Calculated properties

At the DFT (r2SCAN) level, Sr2Au2Ga3 (C2/m) shows a states at the Fermi level of 0.32 per eV per atom.